DFT results

Ni4(PO4)3 (No. 122) by HSE06 hybrid DFT => size of the largest magnetic moment inside any nickel atomic sphere 1.72 Bohr magnetons
Ag5Mg3F12 (silver magnesium fluoride) (No. 189) by HSE06 hybrid DFT => size of the largest magnetic moment inside any silver atomic sphere 0.14 Bohr magnetons
TlZnCrF6 (P312) by HSE06 hybrid DFT => size of the largest magnetic moment inside any chromium atomic sphere 2.44 Bohr magnetons
BiNb6Te8 (bismuth niobium telluride) (No. 147) by HSE06 hybrid DFT => size of the largest magnetic moment inside any bismuth atomic sphere 0.43 Bohr magnetons